Computed values

[r2SCAN+U] BaCoO2 in P3121, (01-11) surface, ending in half a plane of O over half a plane of Ba, half a plane of O and Co, from the bulk band edges: VBM depth below vacuum = 3.54 eV